First-principles data

Calculations on MnSb2O6Se (No. 15) with r²SCAN+U yield an electron mass (along b) of 0.44 m_e, an electron mass (along a) of 0.56 m_e and an electron mass (normal to the ab plane) of 12 m_e.